First-principles data

optB86b-vdW on r2SCAN geometries predicts that W on Ti's site in Ti5Si3 (space group P63/mcm) (the lowest of the inequivalent sites, rich limits set by the pure elements or spontaneous vacancies, ignoring other compounds) (remark: not checked against measurements) has a solution energy of W under Ti-rich conditions, relative to bulk W of 0.54 eV and a solution energy of W under Si-rich conditions, relative to bulk W of -0.70 eV. DD-PBE0 on r2SCAN geometries predicts that an extra Tl atom in amorphous Si3N4 (charge +1, Fermi level at mid-gap, mean over cells' lowest sites) (remark: not checked against measurements; a learned potential made the glass; the guest binds to a flaw of the glass in some cells; the glass settled further in some cells) has a solution energy relative to a free thallium atom of -0.38 eV.